First-principles data

r2SCAN+rVV10 predicts that ZnSnF$_6$ [Fm-3m, #225] has a shear modulus G of 35 GPa and a modulus of elasticity of 94 GPa.
DFT-PBEsol gives HgHfO$_3$ [Pnma, #62] a shear modulus G of 62 GPa and a modulus of elasticity of 166 GPa.
r2SCAN+rVV10 gives NaAgMgSiO4 [Pc] a shear modulus G of 35 GPa and a modulus of elasticity of 95 GPa.
DFT-r2SCAN predicts that BeGa$_2$GeAs$_4$ [I-42m, #121] has a shear modulus G of 52 GPa and a modulus of elasticity of 127 GPa.
DFT-r2SCAN predicts that Ti$_5$B$_2$O$_3$ [Cmmm, #65] has a shear modulus G of 107 GPa and a modulus of elasticity of 275 GPa.
r2SCAN+rVV10 gives Be$_2$Au$_4$O$_5$(OH)$_3$F$_3$ [P2$_1$/m, #11] a shear modulus G of 33 GPa and a modulus of elasticity of 89 GPa.
DFT-r2SCAN gives Mn$_5$RhIr$_4$Pd [P4/nmm, #129] a shear modulus G of 125 GPa and a modulus of elasticity of 312 GPa.
DFT-r2SCAN predicts that Mn2Rh2Sb [P4/nmm] has a shear modulus G of 51 GPa and a modulus of elasticity of 135 GPa.
DFT-r2SCAN predicts that Mn3Pt7Au2 [C2221] has a shear modulus G of 70 GPa and a modulus of elasticity of 188 GPa.
DFT-r2SCAN gives Sc4SnO [C2/c] a shear modulus G of 42 GPa and a modulus of elasticity of 108 GPa.
DFT-PBEsol gives Ba$_3$Sr$_2$Sc$_4$NbO$_{13}$ [P4/mmm, #123] a shear modulus G of 66 GPa and a modulus of elasticity of 169 GPa.
DFT-r2SCAN predicts that CdGeTeO$_6$ [P312, #149] has a shear modulus G of 60 GPa and a modulus of elasticity of 158 GPa.
DFT-r2SCAN gives Sc4Os3In [P4/mmm] a shear modulus G of 67 GPa and a modulus of elasticity of 174 GPa.
DFT-r2SCAN predicts that Ra$_2$PtAu$_2$ [Cmcm, #63] has a shear modulus G of 18 GPa and a modulus of elasticity of 47 GPa.
DFT-r2SCAN predicts that CaLaNi$_4$ [F-43m, #216] has a shear modulus G of 35 GPa and a modulus of elasticity of 95 GPa.
DFT-r2SCAN predicts that Te$_2$O$_5$ [P2$_1$, #4] has a shear modulus G of 45 GPa and a modulus of elasticity of 105 GPa.